Calculated properties

Q: What does PBEsol give for a Pd substitutional on Rh in tetragonal CuPtRhNb (#119) (1 in 8)?
A: The density of states within about 0.4 eV of the Fermi level is 0.425 states/eV per atom.

Q: What does PBEsol give for a neutral Sb interstitial in cubic La₃Sb (#221) (32-atom cell)?
A: The density of states within about 0.4 eV of the Fermi level is 1.099 states/eV per atom.

Q: What does r²SCAN give for monoclinic Ni₃Co₂Fe₃Mn₂ (#6)?
A: The density of states within about 0.4 eV of the Fermi level is 0.837 states/eV per atom, the spin polarisation near the Fermi level is -38.89 % and the largest spin moment on one atom is 3.285 μB.

Task: estimate the SG4 result for hexagonal ordered CaMg₀.₅Zn₁.₅ (#194).
Answer: density of states within about 0.4 eV of the Fermi level 0.545 states/eV per atom

Q: What does r²SCAN give for Nb2MoN3 (P-6m2)?
A: The density of states within about 0.4 eV of the Fermi level is 0.393 states/eV per atom.

Q: What does WC give for Pb substituting for Ag in AgCuZnGeTe4 (I-4) (1 in 4)?
A: The density of states within about 0.4 eV of the Fermi level is 0.280 states/eV per atom.

Task: estimate the HSE06 result for Ba4As (Pm-3m).
Answer: density of states within about 0.4 eV of the Fermi level 0.874 states/eV per atom, shear modulus (Hill average) 10.22 GPa, Young's modulus (Hill average) 25.52 GPa, elastic constant C11 36.54 GPa, elastic constant C12 7.09 GPa and elastic constant C44 7.97 GPa

Task: estimate the PBEsol result for a neutral C vacancy (site 1 of 7) in Hf4Zr3C7 (R3m) (42-atom cell).
Answer: density of states within about 0.4 eV of the Fermi level 0.165 states/eV per atom

Task: estimate the SCAN+rVV10 result for Cr3Si-type PtMo₃.
Answer: density of states within about 0.4 eV of the Fermi level 0.979 states/eV per atom

Q: What does optB88-vdW give for trigonal VHf₆Sb₂ (#157)?
A: The density of states within about 0.4 eV of the Fermi level is 0.786 states/eV per atom.

Q: What does HSEsol give for a neutral Sc interstitial in trigonal Sc₃Si₅ (#157) (24-atom cell) (remark: doubtful: the average over energy may be far from the value at the Fermi level itself, and can even change the other way)?
A: The density of states within about 0.4 eV of the Fermi level is 0.331 states/eV per atom.

Q: What does PBEsol give for a neutral Kr interstitial in triclinic Sn₂GeTe₄ (#2) (35-atom cell)?
A: The density of states within about 0.4 eV of the Fermi level is 0.427 states/eV per atom.

Task: estimate the r2SCAN+D4 result for P substituting for As (site 4 of 4) in In5Al2N3As4 (R3m) (8.33% P).
Answer: density of states within about 0.4 eV of the Fermi level 0.069 states/eV per atom

Q: What does HSE06 give for orthorhombic Ag₂FeLa₅ (#55)?
A: The density of states within about 0.4 eV of the Fermi level is 0.906 states/eV per atom.

Q: What does HSE06 give for a P substitutional on O (next to 1 Cu) in orthorhombic CuBa₂O₃ (#71) (1 in 15)?
A: The density of states within about 0.4 eV of the Fermi level is 0.104 states/eV per atom.

Task: estimate the r²SCAN result for neutral Si on the Mo site in tetragonal MoSiC₂ (#115) (32-atom cell).
Answer: density of states within about 0.4 eV of the Fermi level 0.595 states/eV per atom